First-principles data

compound  space group  method  remark  result
R3m MoS2(0001) on Pm-3m KMgF3(100)  -  r2SCAN+rVV10 with HSE06 band edges  -  ΔE_v (film relative to the substrate) 3.39 eV; ΔE_c (film relative to the substrate) -5.00 eV
4H-SiC channel with an a-Ti0.9Ga0.1O1.95 dielectric  -  dielectric-dependent PBE0  a learned potential made the glass  calculated insulator bandgap E_g 4.77 eV
P63/m Sr3GaN3(0001) on P-3m1 SnS2(0001)  -  r2SCAN+rVV10 with HSE06 band edges  -  ΔE_v (film relative to the substrate) 1.61 eV; ΔE_c (film relative to the substrate) 0.745 eV
ditantalum silicide (112) deposited on GST124(0001)  -  r2SCAN+rVV10  this method failed a lab check: work of separation  separation work 2.07 J/m2
orthorhombic In5P3S3  Pmm2  an estimate of the branch point (r2SCAN+rVV10)  -  E_CNL − E_V 0.60 eV
cubic boron nitride (110)/calcium oxide (100) heterojunction  -  r2SCAN+rVV10 with HSE06 band edges  -  ΔE_v (film relative to the substrate) -0.316 eV; ΔE_c (film relative to the substrate) 0.164 eV
Sr2PdO3(001) covered by molybdenum disilicide (110)  -  r2SCAN+rVV10 with HSE06 band edges  this method failed a lab check: a barrier's change between two metals on one substrate  electron Schottky barrier 0.488 eV; hole Schottky barrier 1.54 eV
SrHf0.5Ge0.5O3/KNb0.75Sb0.25O3 grown on CaSn0.75Ti0.25O3(001)  -  a dielectric-dependent hybrid + spin-orbit coupling  -  ΔE_v (first layer relative to the second layer) 0.0292 eV; calculated energy gap of the first layer 7.16 eV; calculated energy gap of the second layer 3.33 eV
gallium antimonide (110) deposited on lanthanum hafnate (110)  -  r2SCAN+rVV10  -  separation work 0.501 J/m2; shortest distance across the interface 1.89 Å; interface dipole potential 1.37 eV
α-W(110) deposited on Ba2ZnAs2(010)  -  r2SCAN+rVV10  -  shortest distance across the interface 2.57 Å; interface dipole potential 2.95 eV
barium peroxide (001) covered by gold(111)  -  r2SCAN+rVV10 with HSE06 band edges  this method failed a lab check: a barrier's change between two metals on one substrate  electron Schottky barrier 2.51 eV; hole Schottky barrier 1.34 eV
HgI2 on MgAl2Se4  -  r2SCAN+rVV10 with HSE06 band edges  this method failed a lab check: barrier for holes  ΔE_v (bottom layer relative to the top layer) 1.09 eV